According to DD-RSH-CAM, iron at an interstitial site (Fe_i) in 2H-tungsten(IV) selenide has a nearest-neighbour Fe–Se distance, charge state +2 of 2.35 angstrom, a nearest-neighbour Fe–Se distance, charge state +1 of 2.30 angstrom and a nearest-neighbour Fe–Se distance, charge state 0 of 2.31 angstrom.
At the r2SCAN level, iron at an interstitial site (Fe_i) in zinc-blende ZnSe (space group F-43m, cubic) shows a nearest-neighbour Fe–Se distance, charge state +2 of 2.45 angstrom and a nearest-neighbour Fe–Zn distance, charge state +1 of 2.57 angstrom.
According to HSE06, iron at an interstitial site (Fe_i) in orthorhombic germanium(II) selenide (remark: this charge state isn't settled) has a nearest-neighbour Fe–Se distance, charge state +2 of 2.42 angstrom, a nearest-neighbour Fe–Ge distance, charge state +1 of 2.38 angstrom and a nearest-neighbour Fe–Ge distance, charge state 0 of 2.37 angstrom.
At the HSE06 level, Fe_Mo defect in a free-standing 2H-MoSe2 monolayer (remark: r2SCAN+rVV10 and HSE06 give different structures; such sites, shapes and spins missed their lab check) shows a nearest-neighbour Fe–Se distance in charge state 0 of 2.45 angstrom and a Bader charge on Fe (q = 0) of 0.92 e.